DFT results

Within LDA, ZnIrMnTi(110) surface (F$\bar{4}$3m) (8.5 Å film) is found to have a density of states within about 0.2 eV of the Fermi energy of 0.845 states/eV per atom, a spin polarization around the Fermi energy of -44.47 % and a maximum spin magnetic moment on a single atom of 3.429 μ_B. AlCo$_7$ (Fm$\bar{3}$m) was studied in r2SCAN, where its unit-cell edge length a equals 7.084 angstrom. The point defect Mg$_\text{Ag}$ in Ag$_2$Pd$_9$Mo (P4/mmm) (1 in 4) was studied in r2SCAN+SOC, where its density of states within about 0.4 eV of the Fermi energy equals 0.882 states/eV per atom. Within PET-OMat-S (machine-learned potential), the point defect Sc$_\text{Sr}$ in Al$_3$Sr$_3$Ge$_2$SbO$_{14}$ (P321) (1 in 6) is found to have a substitution energy of 0.80 eV. Within r2SCANh, a vanadium-for-tin substitution in SnAu$_2$BaS$_4$ (C222$_1$) (1 in 4) is found to have a computed largest spacing between adjacent energy levels near the Fermi level of 1.230 eV, a computed E$_{LUMO}$ − E$_{HOMO}$ of 1.230 eV, a M$_{tot}$ per cell of 1 μ_B and a maximum spin magnetic moment on a single atom of 1.052 μ_B. Within PBEsol, the (010) surface of Cr2CoC (Pnma) (9.7 Å film) is found to have a mean nearest-neighbour distance of 1.965 angstrom, an extent of the slab's atomic coordinates along the surface normal of 8.618 angstrom and a shortest nearest-neighbor distance of 1.895 angstrom. Within r2SCAN, the point defect Sn$_\text{Bi}$ in α-BiLi (1 in 16) is found to have a density of states within about 0.4 eV of the Fermi energy of 0.332 states/eV per atom. Within rev-vdW-DF2, a (100)-oriented slab of Al$_8$Mo$_2$Nb (about 14 Å thick (on the ordered crystal's own axes), with Cu for the outermost Al) is found to have a density of states within about 0.2 eV of the Fermi energy of 0.450 states/eV per atom. The neutral point defect V$_\text{Si}$ in OsSi (Pm$\bar{3}$m) (32-atom cell, Si-rich) was studied in PBEsol (remark: doubtful), where its energy of formation equals 2.05 eV. IrV$_{11}$ (Immm) was studied in r2SCAN+SOC, where its computed E$_{gap}$ equals 0.00 eV. Within PBEsol, Ti2VCN2 (I4/mmm) (remark: without LO-TO splitting) is found to have a highest optical phonon frequency at Γ of 699 cm^-1. NiCo$_2$W(100) surface (I$\bar{4}$m2) (3.5 Å film) was studied in SevenNet-0 (machine-learned potential), where its γ$_{surf}$ equals 2.66 J m-2. Within r2SCAN, a neutral Pb vacancy (site 2 of 2) in Mg2Pb3S5 (C2/m) (40-atom cell, from the pure elements) is found to have an energy of formation of 2.20 eV. Within r2SCAN+SOC, the point defect Na$_\text{Ca}$ (6-fold site) in Cu$_2$Ca$_3$ (P4/mbm) (1 in 18) is found to have a density of states within about 0.4 eV of the Fermi energy of 0.627 states/eV per atom. Within r2SCAN, the point defect K$_\text{Y}$ in VYO$_4$ (I4$_1$/amd) (1 in 6) is found to have a computed largest spacing between adjacent energy levels near the Fermi level of 3.313 eV and a computed E$_{LUMO}$ − E$_{HOMO}$ of 0.000 eV. Experiment gives undoped VYO4 (I41/amd) a band gap of 3.8 eV. Hg$_2$Cd$_3$S$_2$Se$_3$ (R3m) was studied in MACE-MPA-0+D3(BJ) (machine-learned potential), where its heat of formation equals -0.45 eV atom⁻¹. Within optPBE-vdW, Zn$_5$Cu$_4$Ba$_2$(100) surface (C2/m) (10.2 Å film) is found to have a WF of 2.77 eV. SnAuPd$_3$(001) surface (C2/c) (6.9 Å film) was studied in MACE-MPA-0 (machine-learned potential), where its γ$_{surf}$ equals 0.92 J m-2. Cd$_2$MgSTe$_2$(010) surface (Cm) (8.8 Å film) was studied in r2SCAN, where its valence band maximum below the vacuum level equals 5.99 eV. Zn$_5$Pd$_6$Y(010) surface (Cmmm) (12.3 Å film) was studied in PBEsol, where its density of states within about 0.2 eV of the Fermi energy equals 0.429 states/eV per atom. The point defect Fe$_\text{Rh}$ (site 4 of 5) in Rh$_5$Ru$_7$ (P3m1) (6.67% Fe) was studied in r2SCAN, where its density of states within about 0.4 eV of the Fermi energy equals 0.984 states/eV per atom, its spin polarization around the Fermi energy equals 1.50 %, its M$_{tot}$ per cell equals 1.916 μ_B and its maximum spin magnetic moment on a single atom equals 3.179 μ_B. Within PBEsol, Mo$_5$V (Cmmm) is found to have a computed E$_{gap}$ of 0.00 eV. Within PBEsol, Fe2Pt2Ni3 (I4/mmm) is found to have a density of states within about 0.4 eV of the Fermi energy of 1.253 states/eV per atom, a spin polarization around the Fermi energy of -43.95 % and a maximum spin magnetic moment on a single atom of 2.729 μ_B. Within r2SCAN, TlHf$_2$C MAX phase(10$\bar{1}$0) surface (11.5 Å film) is found to have a density of states within about 0.2 eV of the Fermi energy of 0.469 states/eV per atom.